Computed values

## Lu₄Y₄C₃N [C2/m, no. 12]
DFT (r2SCAN) results
mean separation ⟨d⟩ between yttrium and its 3 closest neighbors: 2.461 Å
mean separation ⟨d⟩ between lutetium and its 3 closest neighbors: 2.404 Å

## LaY5C3Se3 [Cm]
DFT (r2SCAN) results
mean separation ⟨d⟩ between yttrium and its 3 closest neighbors: 2.569 Å
mean separation ⟨d⟩ between lanthanum and its 3 closest neighbors: 2.674 Å

## YLu7C3N [Cm]
DFT (r2SCAN) results
mean separation ⟨d⟩ between yttrium and its 3 closest neighbors: 2.459 Å
mean separation ⟨d⟩ between lutetium and its 3 closest neighbors: 2.394 Å